crystal, symmetry, theory, result
Al₂O₆SrTe, "C2/c, monoclinic", DFT (r2SCAN), average net Bader charge per Sr atom 1.65 e; average net Bader charge per Al atom 2.56 e; average net Bader charge per Te atom 2.45 e; average net Bader charge per O atom -1.54 e
CuFrNpSe₃, "Cmcm, orthorhombic", r²SCAN+rVV10, average net Bader charge per Fr atom 0.81 e; average net Bader charge per Cu atom 0.35 e; average net Bader charge per Np atom 1.87 e; average net Bader charge per Se atom -1.01 e